Simulation summary

PBEsol predicts that HgS2Te4Zn5 (P3m1, #156) has an enthalpy of formation of -0.4 eV per atom.
PET-OMat-S (machine-learned potential) predicts that Ga2LaMgNi2 (P-3m1, #164) has an enthalpy of formation of -0.5 eV per atom.
EAM (force field) gives Co4MgZr (F-43m, #216) (remark: without LO-TO splitting) a highest phonon wavenumber at q = 0 (without LO–TO splitting) of 362 cm^-1.
PBEsol gives Cu3AuSb8 (C2/m) a cell volume per atom of 23 Å³/atom.